Calculated properties

NbVMn2 (space group No. 123) / PBEsol (remark: without LO-TO splitting) / highest zone-center phonon frequency 352 cm⁻¹
Ca3Mg2Al7(100) surface (space group No. 12), 4.6 Å film / HSE06 / calculated band gap 0.00 eV
CdSnO3 (space group No. 11) / HSE06 / shortest distance between two atoms 2.000 Å
8H-SiC, iron dopant on a silicon site (site 1 of 4), 3.12% Fe / HSE06 / lattice constant a 3.073 Å / lattice constant c 20.10 Å / mean distance from the doped site to its 4 nearest neighbours 1.895 Å / change in volume per atom 0.105 %
AuSn4, thin film exposing the (010) face, about 12 Å thick, with In for the outermost Sn / HSE06 (remark: doubtful) / density of states within about 0.2 eV of the Fermi level 0.395 states/eV per atom
Y2HfZrN4 (space group P2/m), neutral Y vacancy (site 1 of 2), 64-atom cell / PBEsol (remark: doubtful) / density of states within about 0.4 eV of the Fermi level 0.181 states/eV per atom
Cs2PdBi2(010) surface (space group No. 63), 7.6 Å film / r2SCAN / electron affinity 1.65 eV
Hf5Ta2C7 (space group No. 2), neutral tantalum-on-hafnium antisite (site 2 of 3), 28-atom cell, from the pure elements / HSE06 (remark: doubtful: it includes the strain energy of another functional's geometry) / formation energy 0.69 eV
ZnMoO4 (space group No. 14), vanadium dopant on a molybdenum site, 1 in 4 / HSE06 / calculated widest gap near the Fermi level 3.969 eV / calculated gap between filled and empty levels 1.285 eV / net spin moment of the cell 1 μB / largest spin moment on one atom 0.426 μB [measured: undoped ZnMoO4 (wolframite, P2/c): band gap 3.22 eV]
La2RuRh3Si2P2 (space group No. 5) / MACE-MPA-0 (machine-learned potential) / shear modulus (Hill average) 66.09 GPa / Young's modulus (Hill average) 168.0 GPa / highest zone-centre vibration of the computed cell 315.4 cm⁻¹ / energy of mixing from LaRu2SiP and LaRh2SiP in the I4mm structure -7.126 meV/atom / Poisson's ratio (Hill average) 0.271 / longitudinal speed of sound in a polycrystal 5.203 km/s
MgAgBi(001) surface (space group No. 129), 6.9 Å film / r2SCAN / mean distance to the nearest neighbour 2.928 Å / distance between the film's outermost nuclei 4.214 Å / shortest distance between two atoms 2.846 Å
Pt4S3Se3Te2 (space group P1) / r2SCAN+D3(BJ) / density of states within about 0.4 eV of the Fermi level 0.257 states/eV per atom